Computed values

monoclinic LaCu$_{16}$Zn$_{7}$AlGe$_{7}$S$_{32}$ [#8] was studied in B3LYP, where its volumetric mass density equals 4.06 g/cm^3 and its decomposition energy (negative if stable) equals 35 meV atom⁻¹.

Within HSE06, tetragonal Cu$_{2}$InAlSe$_{4}$ [#82] is found to have a theoretical energy band gap of 1.50 eV.

Within r2SCAN+rVV10, orthorhombic Ta$_{2}$Pt$_{3}$Se$_{4}$S$_{4}$ [#55] is found to have a weighted surface energy of the Wulff shape of 0.50 J m-2, a fraction of the Wulff shape covered by the predominant {hkl} family of 68 %, a flatness of the minimum-surface-energy crystal shape of 1.16, an elongation of the Wulff shape of 3.34, a sphericity of the Wulff shape of 0.75 and an energy of formation for a particle 5 nanometres in size of -0.705 eV atom⁻¹.

Within r2SCAN+rVV10, triclinic Na$_{2}$Al$_{2}$Si$_{2}$Te$_{2}$Se$_{5}$S [#1] is found to have a mean atomic volume of 27.6 Å^3/atom.

Ir4Zn2Al3 [I4/mmm] was studied in r²SCAN, where its heat of formation equals -0.80 eV atom⁻¹.

tetragonal Nb$_{5}$Tl$_{2}$Te$_{2}$ [#123] was studied in r2SCAN+rVV10, where its heat of formation equals -0.19 eV atom⁻¹.

rhombohedral La$_{2}$InSbN$_{2}$ [#160] was studied in HSE06, where its theoretical smallest direct band-gap energy E$_{g}$,dir equals 1.65 eV, its theoretical band gap with SOC equals 1.11 eV, its volumetric mass density equals 6.27 g/cm^3 and its decomposition energy (negative if stable) equals 16 meV atom⁻¹.

Within r2SCAN+D3, Ti2PTeS [R3m] is found to have a volumetric mass density of 4.88 g/cm^3, a decomposition energy (negative if stable) of 49 meV atom⁻¹ and a D(E$_{F}$) of 0.44 per eV per atom.

Within r²SCAN, the (-131) surface of Lu8O11 [P-1] is found to have a specific surface energy of 1.07 J m-2.

orthorhombic Ge$_{2}$ClF$_{3}$ [#19] was studied in r2SCAN+rVV10, where its shear modulus equals 8 GPa and its Young's modulus (Y) equals 21 GPa.

Within r2SCANh, monoclinic Mg$_{23}$SnMo$_{8}$N$_{32}$ [#8] is found to have a heat of formation of -0.93 eV atom⁻¹.

Within a fit to the RPA's screening (on r2SCAN's bands), triclinic Lu$_{3}$GeNb$_{3}$WO$_{16}$ [#1] is found to have a screening parameter of 1.43 Å⁻¹.

monoclinic BaPbAl$_{4}$O$_{2}$(BO$_{3}$)$_{4}$ [#11] was studied in r²SCAN, where its heat of formation equals -2.82 eV atom⁻¹.

Within r²SCAN, orthorhombic FeCo$_{2}$Si$_{3}$(010) surface [#19] is found to have an electron work function of 4.55 eV.

monoclinic NiSi$_{3}$(010) surface [#11] (spin-paired calculation) was studied in r2SCAN+rVV10, where its specific surface energy equals 1.30 J m-2.

trigonal Li$_{7}$MgBi(01$\bar{1}$3) surface [#156] was studied in r2SCAN+rVV10, where its specific surface energy equals 0.67 J m-2.